LaCoGa$_{6}$ intermetallic in P4/mmm, tetragonal, neutral antisite La on the Co sublattice, 32-atom supercell, referenced to the pure elements by HSE06 (remark: doubtful: it includes the strain energy of another functional's geometry) → formation energy E$_{f}$ 3.4 eV